| compound | system | method | quadrupolar coupling constant CQ of ¹¹⁵In [MHz] | asymmetry of the EFG tensor | net spin within the atom's Voronoi cell [electrons] |
|---|---|---|---|---|---|
| bixbyite indium oxide | palladium substitutional on indium (Pd_{In}), charge 0, spin 1/2, on the In site with 6 O at a mean 2.18 Å, about Ci symmetry, nucleus: In with 6 O at 2.13 to 2.23 Å, 3.32 Å from the atom with the most spin, mean of 2 alike | DFT-HSE06 | 124 | 0.78 | 0.000 |